Simulation summary

r2SCAN run on GaP3O9 (P21/c), (100) surface, ending in 2 O over Ga, from the bulk band edges finished: ionization energy = 8.51 eV
r2SCAN run on LiWSbO6 (Pbcn), (010) surface, ending in 2 O over Li, from the bulk band edges finished: ionization energy = 8.36 eV
HSE06 run on Sr7Hf(BO3)6 (R-3), (10-11) surface, ending in Sr over O, from the bulk band edges finished: ionization energy = 5.73 eV
HSE06 run on SrBi6O4(PO4)4 (No. 2), (001) facet, Bi-terminated, with O beneath, from the bulk band edges finished: ionization energy = 6.61 eV
r²SCAN+rVV10 run on C3H6KO7P (No. 19), (101) facet, terminated by H (out of KH), with H (out of HC), HO2 (out of KHO3), KO (out of KHO3), O, C (out of HC), P, C, H, K (out of KH) and H beneath, from the bulk band edges finished: ionization energy = 5.72 eV
HSE06 run on HIO3 (No. 19), (001) facet, O-terminated, with O beneath, from the bulk band edges finished: ionization energy = 9.77 eV
HSE06 run on Sr3Te2Se (No. 164), (10-10) facet, terminated by Sr (out of SrTe), with Te (out of SrTe) and SrSe beneath, from the bulk band edges finished: ionization energy = 3.20 eV
r2SCAN run on CaAl2O4 (P21/m), (010) surface, ending in CaAl2O4 over CaAl2O4, from the bulk band edges finished: ionization energy = 5.61 eV
HSE06 run on cubic perovskite LaCrO3, (210) facet, terminated by a half layer of LaO, with CrO2 beneath, from the bulk band edges finished: ionization energy = 4.27 eV
r2SCAN run on Y3GaS6 (No. 36), (111) facet, GaS-terminated, with S beneath, from the bulk band edges finished: ionization energy = 5.95 eV
HSE06 run on C2H5CdN3O5S (No. 2), (110) facet, H-terminated, with H, H, H, O, O, CN and H beneath, from the bulk band edges finished: ionization energy = 7.66 eV
HSE06 run on Ba2CePtO6 (No. 225), (100) facet, O-terminated, with 2 Ba beneath, from the bulk band edges finished: ionization energy = 4.07 eV